Simulation summary

According to HSE06 + SOC, the InxGa1−xAs (x = 0.75)/InxAl1−xAs (x = 0.75) interface grown on In0.75Al0.25As(001) has an electron barrier from the first layer into the second of 0.312 eV, a hole barrier from the first layer into the second of 0.123 eV, a calculated first layer's gap of 0.415 eV and a calculated second layer's gap of 0.851 eV.

At the r2SCAN+rVV10 level, P4/mmm MnGa(101) on Fm-3m Na2S(111) shows a shortest distance across of 2.46 Å and an interface dipole of 2.25 eV.

At the r2SCAN+rVV10 level, Fm-3m LaSe(100)/P4/nmm CaHI(001) shows a shortest distance across of 3.62 Å and an interface dipole of -0.502 eV.

At the HSE06 + SOC level, the Si1−xGex (x = 0.625)/Si interface grown on Ge(110) shows an electron barrier from the first layer into the second of -0.391 eV, a hole barrier from the first layer into the second of 0.333 eV, a calculated first layer's gap of 0.903 eV and a calculated second layer's gap of 0.845 eV.

According to r²SCAN, the Al(Re) alloy at 450 K has a volume added per dissolved atom of -6.20 Å³.

At the r2SCAN+rVV10 level, P63mc CdSe(10-10)/Fdd2 Ag2O3(110) shows a work of separation of 1.73 J/m², a shortest distance across of 1.74 Å and an interface dipole of -0.941 eV.

According to r2SCAN+rVV10, P-6m2 LiPd(10-10) on I41/a SrMoO4(001) (remark: this method failed a lab check: work of separation) has a work of separation of 0.858 J/m².

According to r2SCAN+rVV10 with HSE06 band edges, Cu(001) deposited on rhombohedral trifluoride-structured AlF3(01−12) has an electron barrier of 1.97 eV.

At the r2SCAN+rVV10 level, P63/mmc V2AlC(0001)/F-43m GaN(110) shows a shortest distance across of 2.03 Å and an interface dipole of 0.681 eV.

According to r2SCAN+rVV10 with HSE06 band edges, R-3 NiTiO3(10-11) on R-3c Al2O3(01-12) has a valence offset (film less substrate) of 1.11 eV and a conduction offset (film less substrate) of -2.92 eV.

According to HSE06 + SOC, the MgS/Zn0.625Mg0.375S0.0625Se0.6875Te0.25 interface grown on GaAs(001) has an electron barrier from the first layer into the second of -0.436 eV, a hole barrier from the first layer into the second of -1.99 eV, a calculated first layer's gap of 4.53 eV and a calculated second layer's gap of 2.11 eV.

According to r2SCAN+rVV10, Fm-3m TaC(100)/Fm-3m BaO(100) has a shortest distance across of 1.87 Å and an interface dipole of 2.19 eV.

At the HSE06 with r2SCAN's spin-orbit shift level, GaS on Bi2Se3 shows a calculated lower sheet's gap of 0.915 eV and a calculated upper sheet's gap of 3.30 eV.

At the r2SCAN+rVV10 level, R-3m MoB2(10-14)/P-421m BaTe3(100) (remark: this method failed a lab check: work of separation) shows a work of separation of 1.42 J/m².

At the HSE06 with r2SCAN's spin-orbit shift level, SnSe2 on ZrNI shows a calculated lower sheet's gap of 1.17 eV and a calculated upper sheet's gap of 1.45 eV.

According to r2SCAN+rVV10, Pm-3m SrTiO3(100)/R-3m NaYS2(10-14) has a work of separation of 1.73 J/m², a shortest distance across of 2.40 Å and an interface dipole of -0.354 eV.